Computed values

formula  method  remark  log10 of the forward rate constant in s⁻¹ (200 °C)  log10 of the forward rate constant in s⁻¹ (300 °C)  log10 of the forward rate constant in s⁻¹ (400 °C)  log10 of the backward rate constant in s⁻¹ (300 °C, per site at unit coverages)
the reaction NH2NH* → NH2* + NH* on Ru(0001)  harmonic transition-state theory on rev-vdW-DF2  this method missed its lab check on barriers  8.3  9.3  9.9  -5.8
the reaction Mo(C6H6)(CO)2* → Mo(CO)2* + C6H6* on Mo(110)  harmonic transition-state theory on optB88-vdW//rev-vdW-DF2  the same calculation in rev-vdW-DF2 missed its lab check on barriers; a much lower path may exist; DFT didn't follow the whole path  -10.8  -6.6  -3.7  -7.7